[rev-vdW-DF2] CuGe2O5Sn (space group P3m1), [1-100] axis strained uniaxially by +0.75%: DOS within ~0.2 eV of E_F = 0.262 states/eV per atom, E_strain = 0.301 meV/atom, uniaxial stress (tension positive) = 0.858 GPa
[DFT (LDA)] B2 YZn (space group Pm-3m): DOS within ~0.2 eV of E_F = 1.168 states/eV per atom, avg. Fermi velocity v_F = 2.868 10⁵ m/s
[DFT-r2SCAN] GeSb2Te4 (space group R-3m), (0001) in-plane biaxial strain of -1% (remark: doubtful): DOS within ~0.2 eV of E_F = 0.315 states/eV per atom
[DFT-PBE] NbO6SnSrTi (space group F-43m), (001) plane strained biaxially by +1.5%, remaining dimensions unchanged: DOS within ~0.2 eV of E_F = 0.283 states/eV per atom, E_strain = 6.567 meV/atom, ⟨σ_∥⟩ (tension positive) = 5.598 GPa
[DFT-r2SCAN] Ni2Cu3 intermetallic (space group C2/m), [100] axis strained uniaxially by -2% (remark: doubtful: the average over energy may be far from the value at the Fermi level itself, and can even change the other way): DOS within ~0.2 eV of E_F = 0.735 states/eV per atom
[DFT-PBEsol] Ti2ZrN3 (space group I4/mmm), on the lattice of Hf2ZrN3: DOS within ~0.2 eV of E_F = 0.425 states/eV per atom
[rev-vdW-DF2] SnMoS2Se2 (space group P2/m): DOS within ~0.2 eV of E_F = 0.574 states/eV per atom
[DFT-PBEsol] CHf2N3V2 (space group C2/m), (100) plane strained biaxially by +3%, remaining dimensions unchanged: DOS within ~0.2 eV of E_F = 0.561 states/eV per atom, E_strain = 35.16 meV/atom, ⟨σ_∥⟩ (tension positive) = 17.11 GPa
[DFT-PBE] B2 AuLu, (111) in-plane biaxial strain of -3%: DOS within ~0.2 eV of E_F = 0.491 states/eV per atom, avg. Fermi velocity v_F = 7.087 10⁵ m/s, E_strain = 18.90 meV/atom, ⟨σ_∥⟩ (tension positive) = -4.673 GPa
[DFT-PBE] Ca2FeNbO6 (calcium iron niobium oxide) (space group Amm2): DOS within ~0.2 eV of E_F = 0.273 states/eV per atom, electron spin polarization in an energy window around E_F = -45.86 %, maximum site-projected spin moment = 3.075 μB
[DFT-r2SCAN] hexagonal NiSe (space group P63/mmc): DOS within ~0.2 eV of E_F = 0.628 states/eV per atom, avg. Fermi velocity v_F = 4.055 10⁵ m/s
[DFT (LDA)] Re3Mn3In2C2 (rhenium manganese indium carbide) (space group P4mm), (110) in-plane biaxial strain of +1% (remark: not the ground state): DOS within ~0.2 eV of E_F = 0.977 states/eV per atom, electron spin polarization in an energy window around E_F = 6.60 %, maximum site-projected spin moment = 1.891 μB
[PW91] Pr2CuO4 (praseodymium copper oxide) (space group I4/mmm): DOS within ~0.2 eV of E_F = 2.830 states/eV per atom, electron spin polarization in an energy window around E_F = 97.60 %, maximum site-projected spin moment = 1.731 μB [observed: ordered moment = 0.4 μB (for Cu, neutron scattering)]
[DFT-PBEsol] Pd2Si (palladium silicide) (space group Fm-3m): DOS within ~0.2 eV of E_F = 0.575 states/eV per atom, avg. Fermi velocity v_F = 5.506 10⁵ m/s
[LAK] LiMo3S6 (space group P-3m1): DOS within ~0.2 eV of E_F = 0.523 states/eV per atom
[DFT-r2SCAN] Th3Al2 intermetallic (space group P4/mbm), (001) in-plane biaxial strain of +3%: DOS within ~0.2 eV of E_F = 1.119 states/eV per atom, E_strain = 17.60 meV/atom, ⟨σ_∥⟩ (tension positive) = 3.466 GPa